Calculated properties

formula; space group; case; theory; remark; result
Cu2GeS3; Fdd2; P substituting for S (site 1 of 3), 1 in 12; SCAN+rVV10; doubtful: it includes the strain energy of another functional's geometry; energy of substitution 1.18 eV
tetragonal Fe5Al3B2; #127; neutral Al vacancy (V_{Al}) (15-fold site), 40-atom simulation cell; MS-PBEl; -; "electronic density of states near the Fermi level (within about 0.4 eV) 0.530 states/eV per atom; spin polarization P close to the Fermi level -41.32 %; largest on-site spin moment 1.579 Bohr magnetons"
orthorhombic Si2Se; #63; two-dimensional crystal, 3 ML; DFT-LDA; -; theoretical Eg 0.00 eV
trigonal CdHg3Zn2S6; #156; -; GGA-PBEsol; -; heat of formation -0.45 eV/atom
BaMnGa3; P4/mmm; -; r2SCAN+rVV10; -; theoretical electronic gap between occupied and empty levels 0.000 eV
tetragonal MgSc2Pd3; #123; (110) surface plane, d_slab = 9.3 Å; r2SCAN+rVV10; -; work function φ 3.88 eV
hexagonal TaRh2; #194; neutral Rh vacancy (V_{Rh}) (11-fold site), Rh-rich limit, 36-atom supercell; r²SCAN; -; formation energy E_f 1.31 eV
BiO2 (dibismuth tetroxide); P-1; Ir at the Bi position (6-fold site), 1 in 12; mBEEF; -; "total spin moment per cell 2.003 Bohr magnetons; largest on-site spin moment 1.046 Bohr magnetons"
trigonal BaPtTeO6; #149; (11-20) surface plane, d_slab = 7.9 Å; r²SCAN; doubtful: the cells may differ in a second way, such as a distortion that only some of them made, so their differences needn't come from the stated change; theoretical Eg 0.83 eV
tetragonal MnFe4Pt4Ni; #99; -; GGA-PBEsol; not the ground state; "electronic density of states near the Fermi level (within about 0.4 eV) 0.836 states/eV per atom; spin polarization P close to the Fermi level -26.66 %; largest on-site spin moment 3.414 Bohr magnetons"
Nb6Fe7; R-3m; Hf substituting for Nb (8-fold site), 16.7% Hf; PBEsol+DMFT; -; "largest local d moment surviving at long times in the paramagnet 0.780 Bohr magnetons; maximum equal-time d-shell moment 1.946 Bohr magnetons"
tetragonal La2PdNi3Ga4; #115; neutral Ni-on-La antisite defect (Ni_{La}), 30-atom simulation cell; GGA-PBEsol; -; electronic density of states near the Fermi level (within about 0.4 eV) 0.678 states/eV per atom
rhombohedral InGa2Al3Sb6; #146; -; DFT-LDA; doubtful: it includes the strain energy of another functional's geometry; heat of formation -0.12 eV/atom
cubic Mn2CoAl; #216; Sb atom occupying an Al lattice site (Sb_{Al}), substitution level 1/8; GGA-PBEsol; doubtful; "total spin moment per cell 18 Bohr magnetons; largest on-site spin moment 2.535 Bohr magnetons"
monoclinic ordered Mg0.25Cd0.5Zn0.25Te0.75S0.25; #8; -; DFT-LDA; -; V/N 29.0 Å3/atom
monoclinic Ta3V2C5; #12; (100) surface plane, d_slab = 4.4 Å; HSE; doubtful: it includes the strain energy of another functional's geometry; E_surf 3.74 J m-2